With HSE06 ΔSCF on r2SCAN geometries, we obtain for the (Be(Ga) + N(As)) complex in gallium arsenide (GaAs) (charge -1, atom: Be with 1 N at 1.77 Å and 3 As at 2.43 to 2.44 Å, part of the defect) (remark: such values missed their lab check, which had only other elements; one k-point can split like atoms by about 0.3 eV) a Be 1s binding energy minus that of beryllium substituting for gallium in charge state -1 of 0.86 eV.